Simulation summary

HSE06 on r2SCAN geometries gives an O atom (bonded to 2 In and 1 Ga; 2.89 Å from the defect) at interstitial H (charge +1; as a hydroxyl; nearest metals Zn at 2.3 Å, In at 2.5 Å, In at 2.6 Å, Ga at 2.8 Å and Zn at 3.0 Å) in amorphous-phase InGaZnO4 (remark: such values missed their lab check; a learned potential made the glass) a ¹⁷O NMR quadrupolar coupling parameter C_Q of 3.88 MHz.
LAK on r2SCAN geometries gives an O atom (bonded to 1 In, 1 Ga and 2 Zn; 2.89 Å from the defect) at an O vacancy (charge +2; the missing O was bonded to 1 Ga and 2 Zn; nearest metals Zn at 1.9 Å, Ga at 2.4 Å, Zn at 2.5 Å, Ga at 2.8 Å and Zn at 3.6 Å) in amorphous In-Ga-Zn oxide (In:Ga:Zn = 1:3:6) (remark: such values missed their lab check; a learned potential made the glass) a ¹⁷O NMR quadrupolar coupling parameter C_Q of 4.29 MHz.
HSE06 on r2SCAN geometries predicts that an O atom (bonded to 2 In and 1 Ga; 2.57 Å from the defect) at an O vacancy holding two H (charge 0; as two H on metals; the missing O was bonded to 1 In and 2 Ga; nearest metals Ga at 1.8 Å, In at 2.1 Å, Ga at 2.5 Å, Zn at 3.3 Å and Ga at 3.4 Å) in amorphous In-Ga-Zn-O (In:Ga:Zn = 2:3:1) (remark: such values missed their lab check; a learned potential made the glass) has a ¹⁷O NMR quadrupolar coupling parameter C_Q of 5.31 MHz.